[r2SCAN+rVV10] lithium-substituted zincblende Zn0.67Mg0.33O with a cation-site dopant fraction of 4.17% balanced by vacancies at 2.08% of the oxygen positions, zero stress, one Zn30Mg16Li2O47 special quasirandom structure (SQS): effective coordination number of Zn = 3.9, average bond length of Zn = 1.962 Å, effective coordination number of Mg = 4.0, average bond length of Mg = 1.959 Å, effective coordination number of Li = 3.5, average bond length of Li = 1.926 Å
[r2SCAN+rVV10] Zn/Si co-substituted Al0.67Sc0.33N in the layered hexagonal phase, kept flat, with cation-site fractions of 8.33% and 8.33%, respectively, zero stress, one Al24Sc16Si4Zn4N48 special quasirandom structure (SQS): effective coordination number of Zn = 4.5, average bond length of Zn = 2.084 Å, effective coordination number of N = 4.3, average bond length of N = 1.997 Å
[r2SCAN+rVV10] wurtzite Zn0.67Mg0.33O with Si on 2.08% of the cation sites and compensating vacancies on 2.08% of the cation sites, stress-free, one quasi-random Zn30Mg16SiO48 cell: effective coordination number of Zn = 3.9, average bond length of Zn = 1.966 Å, effective coordination number of Mg = 4.0, average bond length of Mg = 1.961 Å, effective coordination number of Si = 4.0, average bond length of Si = 1.653 Å
[r2SCAN+rVV10] sphalerite-type ZnS with Cd occupying 4.17% of the cation sublattice, zero stress, one Zn46Cd2S48 special quasirandom structure (SQS): effective coordination number of Zn = 4.0, average bond length of Zn = 2.327 Å, effective coordination number of Cd = 4.0, average bond length of Cd = 2.495 Å, effective coordination number of S = 4.0, average bond length of S = 2.331 Å
[r2SCAN+rVV10] Na+Y co-substituted ZnO in the zinc blende structure (cation site fractions: Na 4.17%, Y 4.17%), zero stress, one Zn44Na2Y2O48 special quasirandom structure (SQS): effective coordination number of Zn = 4.0, average bond length of Zn = 1.967 Å, effective coordination number of Y = 4.0, average bond length of Y = 2.134 Å, effective coordination number of Na = 3.9, average bond length of Na = 2.193 Å
[r2SCAN+rVV10] layered hexagonal (held flat) ZnS with Cd on 50% of the cation sites, stress-free, one quasi-random Zn24Cd24S48 cell: effective coordination number of Zn = 3.4, average bond length of Zn = 2.336 Å, effective coordination number of Cd = 4.3, average bond length of Cd = 2.569 Å, effective coordination number of S = 3.6, average bond length of S = 2.433 Å
[r2SCAN+rVV10] Zn0.67Mg0.33O, layered hexagonal, buckling suppressed by constraint, Al dopant on 4.17% and compensating V_cation on 2.08% of cation sites, zero stress, one Zn29Mg16Al2O48 special quasirandom structure (SQS): effective coordination number of Zn = 4.6, average bond length of Zn = 2.035 Å, effective coordination number of Mg = 4.7, average bond length of Mg = 2.022 Å, effective coordination number of Al = 4.3, average bond length of Al = 1.847 Å